According to rev-vdW-DF2, tetradymite-type Sb2Te2Se (space group R-3m) has a formation energy per atom of -0.18 eV/atom.
At the DFT (r2SCAN) level, InB5O8(OH)2 (space group C2) shows a formation energy per atom of -2.24 eV/atom.
At the hybrid DFT (HSE06) level, Na2TiWO6 (space group P-1) shows a formation energy per atom of -2.46 eV/atom.
At the DFT (r2SCAN) level, KNa2BiF6 (space group R3) shows a formation energy per atom of -2.83 eV/atom.